r2SCAN gives Sc2Ir5SiB2 in P4/mbm a nearest-neighbour Ir–B distance of 2.22 Å, a nearest-neighbour Ir–Si distance of 2.58 Å and a nearest-neighbour Sc–B distance of 2.61 Å.
r²SCAN+rVV10 predicts that tetragonal AuAs<sub>3</sub>Te<sub>4</sub> in I4/mmm, no. 139 has a nearest-neighbour Au–Te distance of 2.89 Å and a nearest-neighbour As–Te distance of 2.91 Å.
r2SCAN gives trigonal KNaZrF<sub>6</sub> in P-31c, no. 163 a nearest-neighbour Zr–F distance of 2.02 Å, a nearest-neighbour Na–F distance of 2.29 Å and a nearest-neighbour K–F distance of 2.68 Å.
r2SCAN gives orthorhombic Sc<sub>2</sub>Pt<sub>3</sub> in Fdd2, no. 43 a nearest-neighbour Sc–Pt distance of 2.70 Å.
r2SCAN predicts that half-Heusler ScPdSb in F-43m, no. 216 has a nearest-neighbour Pd–Sb distance of 2.75 Å and a nearest-neighbour Sc–Pd distance of 2.75 Å.
r²SCAN+rVV10 gives BaHoAgSe2S in Cmcm a nearest-neighbour Ag–S distance of 2.53 Å, a nearest-neighbour Ag–Se distance of 2.60 Å, a nearest-neighbour Ho–S distance of 2.79 Å and a nearest-neighbour Ba–S distance of 3.15 Å.
r2SCAN predicts that tetragonal Na<sub>2</sub>BeTiS<sub>4</sub> in I-4, no. 82 has a nearest-neighbour Be–S distance of 2.12 Å, a nearest-neighbour Ti–S distance of 2.27 Å and a nearest-neighbour Na–S distance of 2.78 Å.
r²SCAN+U predicts that orthorhombic KNa<sub>4</sub>FeO<sub>4</sub> in Pbca, no. 61 has a nearest-neighbour Fe–O distance of 1.89 Å, a nearest-neighbour Na–O distance of 2.27 Å and a nearest-neighbour K–O distance of 2.62 Å.
r2SCAN gives rhombohedral ZrAu<sub>4</sub>Al<sub>3</sub> in R-3m, no. 166 a nearest-neighbour Au–Al distance of 2.60 Å and a nearest-neighbour Zr–Au distance of 2.91 Å.
r2SCAN predicts that tetragonal Pd<sub>6</sub>In<sub>2</sub>B in P4/mmm, no. 123 has a nearest-neighbour Pd–B distance of 2.02 Å and a nearest-neighbour Pd–In distance of 2.80 Å.
r2SCAN gives tetragonal TaNi<sub>6</sub>Al in P4/mmm, no. 123 a nearest-neighbour Ni–Al distance of 2.50 Å, a minimum Ni–Ni interatomic distance of 2.50 Å and a nearest-neighbour Ta–Ni distance of 2.54 Å.
r2SCAN predicts that tetragonal NbV<sub>2</sub>Sn in P4/mmm, no. 123 has a nearest-neighbour Nb–V distance of 2.75 Å and a nearest-neighbour V–Sn distance of 2.87 Å.
r²SCAN+U+rVV10 gives HgFeBr4 (mercury iron bromide) in P-42c, No. 112 a nearest-neighbour Fe–Br distance of 2.46 Å and a nearest-neighbour Hg–Br distance of 2.64 Å.
r2SCAN gives rhombohedral Sc<sub>2</sub>Ni<sub>15</sub>Cu<sub>2</sub> in R-3m, no. 166 a minimum Ni–Ni interatomic distance of 2.34 Å, a minimum Cu–Cu interatomic distance of 2.37 Å and a nearest-neighbour Sc–Ni distance of 2.83 Å.
r²SCAN+U predicts that monoclinic manganic phosphate in C2/c, no. 15 has a nearest-neighbour P–O distance of 1.52 Å and a nearest-neighbour Mn–O distance of 1.88 Å.
r²SCAN+rVV10 gives Li2ThSnSe4 in P2/m a nearest-neighbour Li–Se distance of 2.83 Å, a nearest-neighbour Th–Se distance of 2.87 Å and a nearest-neighbour Sn–Se distance of 2.97 Å.